{"compound": "ScPtNiCu intermetallic", "space_group": "#47", "method": "SevenNet-0 (machine-learned potential)", "minimum optical phonon frequency ω_min at the Γ point (imaginary modes negative) [cm-1]": 89.64}
{"compound": "Sc2ZnAl3 intermetallic", "space_group": "#25", "method": "DFT (PBEsol)", "minimum optical phonon frequency ω_min at the Γ point (imaginary modes negative) [cm-1]": 97.56}
{"compound": "Au3NbSeTe3", "space_group": "#160", "method": "MS2", "formation energy [eV atom⁻¹]": -0.27}
{"compound": "Hg3Ga3S3Te2Se", "space_group": "P31m", "method": "mTASK", "DOS near EF (about ±0.4 eV) [states/eV per atom]": 0.188}
{"compound": "trigonal BaSi2", "method": "DFT (PBEsol)", "DOS near EF (about ±0.2 eV) [states/eV per atom]": 0.381, "average band velocity magnitude at EF [10⁵ m/s]": 5.747, "isotropically averaged Drude plasma energy [eV]": 4.140, "intraband plasma energy for polarisation parallel to the basal plane [eV]": 4.427, "unscreened plasma frequency along c [eV]": 3.495, "directionally averaged resistivity–mean free path product [10⁻¹⁶ Ω m²]": 19.97}
{"compound": "Ru2Ni intermetallic", "space_group": "#189", "method": "r2SCAN meta-GGA", "ρ(300 K) [μΩ·cm]": 25.8}
{"compound": "CaNi3Al2", "space_group": "P6/mmm", "system": "at 2 GPa", "method": "DFT-LDA", "remark": "doubtful", "DOS near EF (about ±0.2 eV) [states/eV per atom]": 0.379}
{"compound": "La4Mg3Ga", "space_group": "R-3m", "system": "+1.5% uniaxial strain along [1-100]", "method": "r2SCAN meta-GGA", "DOS near EF (about ±0.2 eV) [states/eV per atom]": 1.067, "energy difference ΔE with respect to the unstrained lattice [meV atom⁻¹]": 1.229, "axial stress under uniaxial loading (tensile positive) [GPa]": 0.805}
{"compound": "Bi2GaInMg4N8", "space_group": "#6", "method": "MACE-MPA-0 (machine-learned potential)", "formation energy [eV atom⁻¹]": -0.15}
{"compound": "MgHfIrAl intermetallic", "space_group": "#216", "method": "BEEF-vdW", "average electron effective mass [m_e]": 1.18}
{"compound": "Ag2LiNbS2Se2", "space_group": "#3", "method": "DFT-LDA", "formation energy [eV atom⁻¹]": -0.65}
{"compound": "CrSbF6", "space_group": "R-3", "method": "HSE06 hybrid DFT", "remark": "doubtful: it relaxed to a cell whose proportions differ from the given one's by over 8%", "maximum atom-resolved spin moment [μ_B]": 2.598}
{"compound": "Mg3Rh2Cu intermetallic", "space_group": "#65", "method": "DFT-LDA", "DOS near EF (about ±0.2 eV) [states/eV per atom]": 0.228}
{"compound": "CaFe2PSi", "space_group": "#107", "method": "r2SCAN meta-GGA", "a-axis lattice constant [Å]": 3.870, "lattice constant c [Å]": 9.723, "calculated density [g/cm3]": 4.809, "mean NN distance [Å]": 2.372}
{"compound": "AsCdSbSn", "space_group": "#24", "method": "r²SCAN+SOC", "calculated energy gap [eV]": 0.00}
{"compound": "titanium zinc silicide (Ti2ZnSi)", "space_group": "#123", "method": "r2SCAN meta-GGA", "DOS near EF (about ±0.2 eV) [states/eV per atom]": 0.601, "average band velocity magnitude at EF [10⁵ m/s]": 4.003, "isotropically averaged Drude plasma energy [eV]": 4.550, "intraband plasma energy for polarisation parallel to the basal plane [eV]": 5.185, "directionally averaged resistivity–mean free path product [10⁻¹⁶ Ω m²]": 10.91, "ρλ figure of merit for basal-plane transport [10⁻¹⁶ Ω m²]": 8.303}
{"compound": "ZrIr2Pd", "space_group": "P4/mmm", "method": "HSE06 hybrid DFT", "V/N [Å³ per atom]": 15.4}
{"compound": "aluminum tantalum oxide (AlTaO4)", "space_group": "#13", "system": "keeping the AlVO4 lattice", "method": "HSE06 hybrid DFT", "calculated energy gap [eV]": 5.33}
{"compound": "gold silver chloride (AuAgCl6)", "space_group": "#148", "method": "r2SCAN meta-GGA", "remark": "without LO-TO splitting", "highest optical phonon frequency at Γ [cm-1]": 308}
{"compound": "Sc4In2N", "space_group": "I4/mmm", "method": "DFT-LDA", "remark": "doubtful: it includes the strain energy of another functional's geometry", "formation energy [eV atom⁻¹]": -0.95}
{"compound": "platinum palladium silicide (PtPdSi4)", "space_group": "#123", "system": "under 5 GPa pressure", "method": "r2SCAN meta-GGA", "dilatation ΔV/V [%]": -2.992}
{"compound": "BrCl3Na4", "space_group": "#221", "method": "r²SCAN+D3(BJ)-ATM", "formation energy [eV atom⁻¹]": -2.09}
{"compound": "WRuNi2 intermetallic", "space_group": "#123", "method": "DFT (PBEsol)", "ρ(300 K) [μΩ·cm]": 19.6}
{"compound": "C49 HfSi2", "system": "under 4 GPa pressure", "method": "HSE06 hybrid DFT", "minimum optical phonon frequency ω_min at the Γ point (imaginary modes negative) [cm-1]": 118.5}